Simulation summary

TaWGeSi₃ in P4mm was studied in PBEsol, where its ρ0λ within the basal plane equals 16.33 10⁻¹⁶ Ω m², its ρ × λ parallel to the c axis equals 63.15 10⁻¹⁶ Ω m², its isotropic Poisson ratio (VRH) equals 0.175, its polycrystalline longitudinal sound velocity equals 6.476 km/s, its polycrystalline transverse sound velocity equals 4.065 km/s and its Debye characteristic temperature from elastic data equals 549.8 K.

Within r2SCAN, LaTaC₂ in R-3m is found to have a ρ0λ within the basal plane of 29.06 10⁻¹⁶ Ω m² and a ρ × λ parallel to the c axis of 21.41 10⁻¹⁶ Ω m².